Simulation summary

HSE06 run on antiferroelectric NaCN, (001) surface plane, 19.4 Å slab finished: calculated smallest direct gap = 6.076 eV
r2SCAN run on Al5As3Sb2 (R3m), (11-20) surface plane, 8.3 Å slab finished: ionization potential = 5.35 eV
r2SCAN run on lanthanum cobalt ruthenium germanide La2Co3RuGe4 (C222), Al incorporated on the Co sublattice (site 2 of 3), substitution level 1/9 finished: substitution energy = 0.06 eV
HSE06 run on WTi2SiC4 (Pm) finished: density of states within about 0.4 eV of the Fermi level = 0.222 states/eV per atom
PBEsol run on Ti2CN (P3m1) finished: density of states within about 0.4 eV of the Fermi level = 0.305 states/eV per atom
LDA run on CrIr2Rh (I-4m2), neutral Rh vacancy, 32-atom cell finished: density of states within about 0.4 eV of the Fermi level = 1.068 states/eV per atom, spin polarisation near the Fermi level = 13.10 %, net spin moment of the cell = 8.074 μB, largest spin moment on one atom = 1.077 μB
PET-OMAD-S (machine-learned potential) run on Sc8C4S2TeSe (Imm2) finished: volume = 15.8 Å³ per atom
r2SCAN run on CsCdBr2Cl (P4/mmm) finished: mean electron effective mass = 0.21 electron masses